- Mo(acac)3 adsorbed on Mo(110) precovered with 8.0 CO per nm², 1.75 nm² cell, acac: acetylacetonate: rev-vdW-DF2 d_min(Mo_ads-Mo_surf) 2.77 Å, closest C(ads)–Mo(surf) contact 2.27 Å, closest H(ads)–Mo(surf) contact 2.12 Å, closest O(ads)–Mo(surf) contact 2.02 Å, max. C-C bond length (adsorbate) 1.50 Å, longest intra-adsorbate Mo-O bond length 2.17 Å